Calculated properties

crystal & system & functional & remark & result \\
\hline
substitutional O on the N site near the interface of Si$_{3}$N$_{4}$ on the polar faces of Al$_{0.25}$Ga$_{0.75}$N & 4.1 Å into the Al0.25Ga0.75N from interface 1, the metal face, (0001), of Al0.25Ga0.75N against Si3N4 & HISS & one site in one model; the same calculation in HSE06 missed its lab check & +1/-1 CTL relative to the Al$_{0.25}$Ga$_{0.75}$N VBM 4.38 eV \\
Se substituted for the threefold-coordinated N of a dangling bond backed by three Ga, near the interface of SiO$_{2}$ with the polar faces of Al$_{0.25}$Ga$_{0.75}$N & 1.1 Å into the Al0.25Ga0.75N from interface 2, the N face, (000-1), of Al0.25Ga0.75N against SiO2 & r²SCAN & one site in one model; the defect moves or rebonds away from this site; the same calculation in HSE06 missed its lab check & +2/0 CTL relative to the Al$_{0.25}$Ga$_{0.75}$N VBM 0.73 eV \\
V_Al defect in the interface region of Al$_{2}$O$_{3}$ on Al$_{0.25}$Ga$_{0.75}$N(0001) & 4.1 Å into the Al0.25Ga0.75N from interface 2, the N face, (000-1), of Al0.25Ga0.75N against Al2O3, at a site bonded to 4 N & HISS & one site in one model; the same calculation in HSE06 missed its lab check & 0/-1 CTL relative to the Al$_{0.25}$Ga$_{0.75}$N VBM 1.92 eV; -1/-2 CTL relative to the Al$_{0.25}$Ga$_{0.75}$N VBM 2.45 eV; -2/-3 CTL relative to the Al$_{0.25}$Ga$_{0.75}$N VBM 2.89 eV \\